Calculated properties

Y3Sc4InN8 [R3m], neutral N vacancy (site 3 of 8), 48-atom cell by HSE -> calculated E_LUMO − E_HOMO 0.000 eV
AgInTe2 [I-42d], Fe_Ag defect, 1/8 substitution by HSE -> calculated E_LUMO − E_HOMO 0.473 eV, net spin magnetization integrated over the cell 3 μ_B, largest local magnetic moment (spin contribution) 2.936 μ_B
MgCd2S2Se [Imm2], Sb_Se defect, 1/5 substitution by r²SCAN -> calculated E_LUMO − E_HOMO 0.534 eV
AgBO2 [C2/m], Zn substituting for B, 1 in 8 by LAK (remark: doubtful: a missing or small moment may come from starting with too little spin, or none) -> calculated E_LUMO − E_HOMO 0.000 eV
In3Ga4AlSb8 [Pm], Ge_Sb defect (site 1 of 8), 1/16 substitution by r²SCAN -> calculated E_LUMO − E_HOMO 0.000 eV
TiSnS3Se, two-dimensional crystal by r²SCAN -> calculated E_LUMO − E_HOMO 0.098 eV
Cu2HgSiS2Te2 [C2], Bi_S defect, 1/8 substitution by HSE -> calculated E_LUMO − E_HOMO 0.000 eV
Al5P3AsSb [R3m], O_P defect (site 2 of 3), 1/12 substitution by SOGGA -> calculated E_LUMO − E_HOMO 0.000 eV
TlCdAsBr6 [P312], neutral Tl_Br defect, calculated in a cell of 27 atoms by DD-PBE0 -> calculated E_LUMO − E_HOMO 2.378 eV
ZnS [P3m1], Na_Zn defect (site 2 of 8), 1/24 substitution by HSE (remark: doubtful: the run may have ended in a false, metastable or unconverged electronic or spin state) -> calculated E_LUMO − E_HOMO 0.000 eV, net spin magnetization integrated over the cell 0.000 μ_B, largest local magnetic moment (spin contribution) 0.000 μ_B
Cu3As2O8 [P-1], Si substituting for As, 1 in 4 by HSE (remark: not the ground state) -> calculated E_LUMO − E_HOMO 1.724 eV, net spin magnetization integrated over the cell 5 μ_B, largest local magnetic moment (spin contribution) 0.785 μ_B
In5AlAs4Sb2 [P1], neutral Al_As defect (site 2 of 4), calculated in a cell of 24 atoms by HSE -> calculated E_LUMO − E_HOMO 0.000 eV
La2YNi [Pnma] by HSE -> calculated E_LUMO − E_HOMO 0.000 eV
Ga3Al3N2P4 [Pm], neutral V_P defect (site 2 of 4), calculated in a cell of 24 atoms by MN15-L -> calculated E_LUMO − E_HOMO 0.000 eV
In7As5Sb2 [Cm], neutral F_i defect, calculated in a cell of 42 atoms by HSE -> calculated E_LUMO − E_HOMO 0.000 eV
InBiO4 [P2/c] by GGA-PBEsol -> calculated E_LUMO − E_HOMO 0.000 eV
CaAsP2 [P-1], neutral Ca vacancy, 32-atom cell by HSE -> calculated E_LUMO − E_HOMO 0.000 eV
Pb3SnSe3Te [Amm2] by DFT-LDA -> calculated E_LUMO − E_HOMO 0.044 eV
GaAl6N7 [Imm2], C_N defect (site 1 of 4), 7.14% C doping by DD-RSH-CAM -> calculated E_LUMO − E_HOMO 2.205 eV, net spin magnetization integrated over the cell 1 μ_B, largest local magnetic moment (spin contribution) 0.356 μ_B
GeSi5C5Sn [P2], neutral V_Si defect (site 2 of 3), calculated in a cell of 24 atoms by SCAN+rVV10 -> calculated E_LUMO − E_HOMO 0.000 eV
BaRh2Si9 [P-1], neutral V_Rh defect (site 1 of 2), calculated in a cell of 48 atoms by HSE -> calculated E_LUMO − E_HOMO 0.000 eV
PbSnSSe [P21/m], neutral Sn vacancy, 32-atom cell by GGA-PBEsol -> calculated E_LUMO − E_HOMO 0.000 eV
SrRu2O6 [P-31m], Se substituting for O, 1 in 18 by PBE0 -> calculated E_LUMO − E_HOMO 0.000 eV
GaAlAs2 [P3m1], Sn_Al defect (site 3 of 3), 1/9 substitution by HSE -> calculated E_LUMO − E_HOMO 0.000 eV, largest local magnetic moment (spin contribution) 0.126 μ_B
21R-SiC, Se_C defect (site 1 of 7), 14.3% Se doping by v2-sregTM -> calculated E_LUMO − E_HOMO 0.000 eV
InAl3P4 [R3m], Cd_In defect, 1/4 substitution by HSE -> calculated E_LUMO − E_HOMO 0.000 eV
Ba5Sr2Au2 [P-3m1] by r²SCAN -> calculated E_LUMO − E_HOMO 0.000 eV
In5GaP2As4 [P3m1], neutral As_P defect (next to 4 In), calculated in a cell of 36 atoms by r²SCAN -> calculated E_LUMO − E_HOMO 0.120 eV
BiSb5Se2Te7 [P3m1], neutral Te_Sb defect (site 4 of 5), calculated in a cell of 45 atoms by HSE06+D3(BJ) -> calculated E_LUMO − E_HOMO 0.000 eV
Cs3H2Br [P-3m1], Ba substituting for Cs (next to 6 H), 1 in 12 by r2SCAN0 -> calculated E_LUMO − E_HOMO 0.000 eV
YIn6GaN8 [P-42m], neutral V_N defect (next to 3 In and 1 Y), calculated in a cell of 32 atoms by HSE -> calculated E_LUMO − E_HOMO 0.000 eV
cristobalite-like GeSe2 [I-42d], Rh_Ge defect, 1/10 substitution by EV93 -> calculated E_LUMO − E_HOMO 0.000 eV